Compound & System & Method & Remark & Segregation energy at the most favorable segregation site, referenced to the lowest-energy bulk Ir site (negative means segregation is favorable) [eV] \\
\hline
Zn at the coherent twin boundary of a Σ3 (111)[1-10] symmetric tilt bicrystal of fcc Ir & solute concentration per unit boundary area: 1.3 nm⁻² & RPBE & the same calculation in r2SCAN missed its lab check & -0.19 \\